{"formula": "SnSSe", "sg": "P3m1", "case": "Bi substituting for Se (site 1 of 2), 1 in 8", "xc": "PET-OMAD-S+D3(BJ) (machine-learned potential)", "substitutional energy [eV]": 1.1}
{"formula": "Ga-I", "case": "substitutional Mg atom (Mg_Ga), 1 in 32", "xc": "WC", "remark": "doubtful: it includes the strain energy of another functional's geometry", "substitutional energy [eV]": 0.1}